1. V2WMo [Fm-3m], at 1.5 GPa: HSEsol D(E) averaged from about 0.2 eV below to about 0.2 eV above E_F 0.589 states/eV per atom, average electron speed at the Fermi level 7.450 10⁵ m/s
2. Ti4CuC2Sb [P-6m2]: vdW-DF2 D(E) averaged from about 0.2 eV below to about 0.2 eV above E_F 0.920 states/eV per atom
3. Nb2O3 (niobium(III) oxide) [C2/c]: LDA D(E) averaged from about 0.2 eV below to about 0.2 eV above E_F 0.303 states/eV per atom
4. ScAuZnIn [F-43m]: r2SCAN+rVV10 D(E) averaged from about 0.2 eV below to about 0.2 eV above E_F 0.297 states/eV per atom, average electron speed at the Fermi level 8.503 10⁵ m/s
5. VWO2 [R-3m]: PBEsol+SOC D(E) averaged from about 0.2 eV below to about 0.2 eV above E_F 0.605 states/eV per atom
6. TaVSi [Imma]: optPBE-vdW D(E) averaged from about 0.2 eV below to about 0.2 eV above E_F 0.725 states/eV per atom
7. YLuAl6 [P-6m2]: HSE06 (remark: doubtful) D(E) averaged from about 0.2 eV below to about 0.2 eV above E_F 0.265 states/eV per atom
8. SrCdO2 [P4/mmm], on the lattice of SrCuO2: MS-PBEl D(E) averaged from about 0.2 eV below to about 0.2 eV above E_F 0.149 states/eV per atom
9. Pt2S2SeTe [Pm], +2.25% shear strain between [010] and [100]: vdW-DF3-opt1 D(E) averaged from about 0.2 eV below to about 0.2 eV above E_F 0.259 states/eV per atom, E_strained − E_unstrained 1.377 meV atom⁻¹, shearing stress (τ) 0.994 GPa
10. HfTiNbZn [P4mm]: PBEsol+SOC D(E) averaged from about 0.2 eV below to about 0.2 eV above E_F 1.116 states/eV per atom, average electron speed at the Fermi level 3.180 10⁵ m/s
11. PtAu [P4/nmm]: r2SCAN D(E) averaged from about 0.2 eV below to about 0.2 eV above E_F 0.895 states/eV per atom, average electron speed at the Fermi level 4.100 10⁵ m/s, unscreened plasma energy averaged over polarisation directions 5.939 eV, ab-plane unscreened plasma frequency 6.422 eV, c-axis Drude plasma frequency 4.830 eV, ρ_0λ averaged over transport directions 8.611 10⁻¹⁶ Ω m²
12. WMo2 [Fmmm]: LDA D(E) averaged from about 0.2 eV below to about 0.2 eV above E_F 0.595 states/eV per atom, average electron speed at the Fermi level 7.409 10⁵ m/s
13. V2IrC [R3m], +1% uniaxial strain along [11-20]: r2SCAN D(E) averaged from about 0.2 eV below to about 0.2 eV above E_F 0.510 states/eV per atom, average electron speed at the Fermi level 3.155 10⁵ m/s, E_strained − E_unstrained 1.601 meV atom⁻¹, uniaxial stress (tension positive) 4.143 GPa
14. ZrCdIn2 [P4/mmm]: PBEsol D(E) averaged from about 0.2 eV below to about 0.2 eV above E_F 0.322 states/eV per atom, isotropic shear modulus μ (Hill approximation) 48.83 GPa, modulus of elasticity (Hill average) 124.3 GPa, elastic stiffness c11 147.5 GPa, elastic stiffness c12 62.08 GPa, elastic stiffness c13 61.13 GPa
15. La2CP3 [Imm2], on the lattice of La2B3C: AM05 D(E) averaged from about 0.2 eV below to about 0.2 eV above E_F 0.407 states/eV per atom
16. HfRuCuSi2 [I-4m2], +2.25% biaxial strain in the (001) plane: r2SCAN D(E) averaged from about 0.2 eV below to about 0.2 eV above E_F 0.617 states/eV per atom, E_strained − E_unstrained 10.52 meV atom⁻¹, average in-plane stress (tensile positive) 5.229 GPa